DFT results

According to PBEsol+D3(BJ), α-SnO in P4/nmm (-1.2% biaxial strain in the (001) plane) has a DOS near E<sub>F</sub> (about ±0.2 eV) of 0.064 states/eV per atom.

According to WC, Ni<sub>3</sub>Fe<sub>2</sub> in P-3m1 (biaxial ε<sub>∥</sub> = -1.5%, (0001) plane) has a DOS near E<sub>F</sub> (about ±0.2 eV) of 1.201 states/eV per atom, a spin polarisation near the Fermi level of -51.56 % and a max. atomic spin moment m<sub>s</sub> of 2.424 Bohr magnetons.

At the r2SCAN+D3(BJ) level, Ga<sub>6</sub>GdNa in P4/mmm shows a DOS near E<sub>F</sub> (about ±0.2 eV) of 0.394 states/eV per atom, a spin polarisation near the Fermi level of 0.65 % and a max. atomic spin moment m<sub>s</sub> of 6.837 Bohr magnetons.

At the LDA level, L21 AlCo<sub>2</sub>Cr (biaxial ε<sub>∥</sub> = +2.4%, (001) plane) shows a DOS near E<sub>F</sub> (about ±0.2 eV) of 1.030 states/eV per atom, an average v<sub>F</sub> of 1.225 10⁵ m/s, a spin polarisation near the Fermi level of 97.47 % and a max. atomic spin moment m<sub>s</sub> of 1.635 Bohr magnetons.

At the revTPSS level, PbSi<sub>4</sub>Ge<sub>5</sub> in I-4m2 shows a DOS near E<sub>F</sub> (about ±0.2 eV) of 0.061 states/eV per atom.

According to PBEsol, Mn<sub>3</sub>Ba<sub>2</sub>As<sub>2</sub>O<sub>2</sub> in I4/mmm (at the lattice parameters of Ba<sub>2</sub>Zn<sub>3</sub>As<sub>2</sub>O<sub>2</sub>) (remark: doubtful) has a DOS near E<sub>F</sub> (about ±0.2 eV) of 0.540 states/eV per atom and a spin polarisation near the Fermi level of -33.49 %.

According to PBEsol, SrCaHfNbO6 in I-4 has a DOS near E<sub>F</sub> (about ±0.2 eV) of 0.269 states/eV per atom.

At the revPBE level, PtCoSi<sub>2</sub> in P2<sub>1</sub> shows a DOS near E<sub>F</sub> (about ±0.2 eV) of 0.393 states/eV per atom.

At the PBEsol level, TaAsCl in R3m (2 GPa) shows a DOS near E<sub>F</sub> (about ±0.2 eV) of 0.470 states/eV per atom.

At the PBEsol level, Ga<sub>2</sub>AgZr<sub>6</sub> in P-62m (at the lattice parameters of Zr<sub>6</sub>CoGa<sub>2</sub>) shows a DOS near E<sub>F</sub> (about ±0.2 eV) of 0.985 states/eV per atom.

At the PBE level, Nb<sub>2</sub>TaN<sub>3</sub> in P-3m1 shows a DOS near E<sub>F</sub> (about ±0.2 eV) of 0.428 states/eV per atom.

According to PBE, Al<sub>3</sub>AgCo<sub>2</sub> in Cm (4.5 GPa) has a DOS near E<sub>F</sub> (about ±0.2 eV) of 0.530 states/eV per atom.

According to WC, Ti2SeS in Pmc21 has a DOS near E<sub>F</sub> (about ±0.2 eV) of 0.531 states/eV per atom.

According to PBE, L12 NiFe<sub>3</sub> in Pm-3m (biaxial ε<sub>∥</sub> = -1.2%, (111) plane) has a DOS near E<sub>F</sub> (about ±0.2 eV) of 1.400 states/eV per atom, a spin polarisation near the Fermi level of 22.81 % and a max. atomic spin moment m<sub>s</sub> of 1.762 Bohr magnetons.

According to PBEsol, Co<sub>3</sub>Pd<sub>3</sub>Si<sub>2</sub>Ge in Pm (+4.5% shear deformation between [001] and [010]) has a DOS near E<sub>F</sub> (about ±0.2 eV) of 0.799 states/eV per atom, a spin polarisation near the Fermi level of -44.84 %, a max. atomic spin moment m<sub>s</sub> of 1.059 Bohr magnetons, an energy difference ΔE with respect to the unstrained lattice of 6.472 meV atom⁻¹ and a shear stress τ of 3.579 GPa.

At the PBE level, NbMoN<sub>2</sub> in P-6m2 (+3.38% shear deformation between [0001] and [11-20]) shows a DOS near E<sub>F</sub> (about ±0.2 eV) of 0.441 states/eV per atom, an average v<sub>F</sub> of 3.980 10⁵ m/s, an energy difference ΔE with respect to the unstrained lattice of 3.547 meV atom⁻¹ and a shear stress τ of 3.402 GPa.